DFT results

Sb2SSeTe, Ge-on-Sb substitution (site 4 of 6) in a sheet, 1 out of 18; HSE06 (remark: doubtful: the cells may differ in a second way, such as a distortion that only some of them made, so their differences needn't come from the stated change); calculated largest spacing between adjacent energy levels near the Fermi level: 0.988 eV
BaMgAsF in P4/nmm, no. 129, (100)-oriented surface, 6.5 Å thick film; HSE06; surface energy γ: 0.79 J/m2
B2 TiRu in Pm-3m, Er substituting for Ti, 1 in 16; PBEsol; density of states N(E) averaged over approximately EF ± 0.4 eV: 0.420 states/eV per atom; spin polarisation of the electronic states near the Fermi level: -29.60 %; M_tot per cell: 2.757 μ_B; maximum spin magnetic moment on a single atom: 2.725 μ_B
Cd5SSeTe3 in R3m, no. 160, (11-20)-oriented surface, 4.4 Å thick film; r²SCAN; ionization potential (IP): 5.81 eV
TaMoB, (001) slab, thickness t ≈ 8 Å (ordered-cell indices), Re substitution at the outermost Mo sites; HSE06; density of states N(E) averaged over approximately EF ± 0.2 eV: 0.451 states/eV per atom
CaNiGa2 in Cmcm, no. 63, (110)-oriented surface, 7.4 Å thick film; vdW-DF; E_vac − EF: 3.69 eV
Ti4CuZn in P4/mmm, no. 123, (110)-oriented surface, 6.2 Å thick film; r²SCAN; ⟨dNN⟩: 2.641 Å; film thickness (nucleus to nucleus): 4.053 Å; smallest interatomic separation: 2.566 Å
MgCoNi2C in P4/mmm, neutral Co-on-Ni antisite, 30-atom cell, from the pure elements; PBEsol; formation enthalpy: 0.14 eV
ZrNbSb in Pnma, no. 62, (100)-oriented surface, 14.7 Å thick film; r²SCAN+SOC (remark: doubtful: it includes the strain energy of another functional's geometry); surface energy γ: 2.20 J/m2
In2Al2BAs5 in R3m, no. 160, (11-20)-oriented surface, 4.0 Å thick film; PBEsol; surface energy γ: 0.40 J/m2
Cs3Bi2Cl9 in P321, no. 150, Sb-on-Bi substitution, 1 out of 4; PET-OMat-S (machine-learned potential); ΔE_sub: 0.37 eV
CdZn2S2Te in P3m1, no. 156, (11-20)-oriented surface, 6.1 Å thick film; SG4; ionization potential (IP): 5.47 eV
ordered Cd0.8Hg0.2Te in I-4m2, no. 119, (100)-oriented surface, 6.9 Å thick film; r²SCAN; E_vac − E_CBM: 3.82 eV
LiNbO3 in Pm, no. 6, F-on-O substitution (2-fold site), 1 out of 18; r²SCANh (remark: doubtful); M_tot per cell: 0.000 μ_B; maximum spin magnetic moment on a single atom: 0.000 μ_B
VMoTaO6 in P-42_1m, no. 113, (100)-oriented surface, 4.8 Å thick film; PBEsol (remark: doubtful); E_vac − EF: 5.03 eV
Cd2Zn4S3Te3 in P3m1, no. 156, In-on-Cd substitution (next to 3 S and 1 Te), 1 out of 8; r²SCAN; a-axis length: 4.180 Å; lattice parameter c: 20.70 Å; average distance from the dopant site to its 4 nearest neighbors: 2.674 Å; relative variation of the volume per atom: 0.711 %
Mg6AuBi2 in P-62m, neutral Mg vacancy (10-fold site), 27-atom cell; vdW-DF-C09; density of states N(E) averaged over approximately EF ± 0.4 eV: 0.350 states/eV per atom
TlAsTe2 in R3m, no. 160, neutral Te monovacancy (site 2 of 2), supercell size: 28 atoms; r²SCAN; average nearest-neighbor outward relaxation at the defect site: 0.252 Å; maximum host-atom displacement Δr_max: 0.313 Å
CsCl-type RuSi in Pm-3m, no. 221, Ti-on-Si substitution, 1 out of 16; MS-B86bl (remark: doubtful: it includes the strain energy of another functional's geometry); ΔE_sub: -0.72 eV
Ca2Zn2In in P4/mbm; HSE06; density of states N(E) averaged over approximately EF ± 0.4 eV: 0.480 states/eV per atom
Ca3ZnPS2Cl in Immm; r²SCAN (remark: doubtful: the cell and its end members may not have kept one structure); E_mix (ref. Ca4PS2Cl and Zn4PS2Cl, both I4/mmm): 58.28 meV/atom
Sc10Sn3Sb3 in P-62m, no. 189, neutral Sb monovacancy, 32-atom simulation cell, with respect to the elemental phases; r²SCAN; formation enthalpy: 4.17 eV
CaHgI2 in R-3m, no. 166; PBEsol (remark: doubtful: it relaxed to a cell whose proportions differ from the given one's by over 8%); cell volume per atom: 40.0 Å^3/atom
BaCa2Br6 in P-31m, (11-20) surface, 14.7 Å film; WC; E_vac − E_CBM: 2.59 eV
NbV5 in P-3m1, no. 164, (10-10)-oriented surface, 11.1 Å thick film; SOGGA; E_vac − EF: 3.85 eV
Mg2Zn4Se4STe in Cm, no. 8; OFR2 (remark: doubtful: it includes the strain energy of another functional's geometry); ΔHf: -0.88 eV atom⁻¹
Ti2C in Fd-3m, no. 227, P-on-C substitution, 12.5% P-doped; HSEsol; density of states N(E) averaged over approximately EF ± 0.4 eV: 0.350 states/eV per atom
SiAsS in P-1, no. 2, 2D sheet, N = 2 layers; r²SCAN+D3(BJ); cleaving energy: 0.29 J/m2
RbBeF3 in P2_12_12_1, no. 19; revM06; calculated largest spacing between adjacent energy levels near the Fermi level: 10.79 eV; calculated electronic gap between occupied and empty levels: 10.79 eV
Ag2SiSe3 in P2_1/c, no. 14; PBEsol; me*: 0.13 mₑ
Co5GaAl4 in P4/mmm, (110) surface, 8.0 Å film; vdW-DF3-opt2; density of states N(E) averaged over approximately EF ± 0.2 eV: 0.711 states/eV per atom
MnFe2Ni3 in C2/m, no. 12; PBEsol (remark: doubtful); net magnetization: 0.48 μ_B/atom